Mn substituting for Al at the Σ7 (321)[-111] symmetric tilt grain boundary in CsCl-type NiAl, substituting for Al 2.1 Å from the boundary plane, one solute atom per 0.92 nm² by r2SCAN (remark: not checked against measurements) → segregation energy from a substitutional site in bulk NiAl (negative if bound) -0.12 eV
interfacial Mn replacing Ni in the CSL-matched NiAl(110)/AlN(0001̄) interface with N-terminated wurtzite AlN, one solute atom per 0.93 nm², matched at 8:11 surface cells, rotated by 12.4°, AlN strained by 3.7% and -2.7% by RPBE (remark: not checked against measurements; an idealized interface, with no sites tried inside the AlN) → segregation energy from a substitutional site in bulk NiAl (negative if bound) (most stable site) -0.92 eV
substitutional P on the Ni sublattice at the NiAl(110)/bilayer graphene coincidence interface, one solute atom per 1.04 nm², matched at 9:20 surface cells, rotated by 30°, graphene strained by 0.8% and -1.2% by r2SCAN+rVV10 (remark: not checked against measurements; an idealized interface, with no sites tried inside the graphene) → segregation energy from a substitutional site in bulk NiAl (negative if bound) (most stable site) -1.91 eV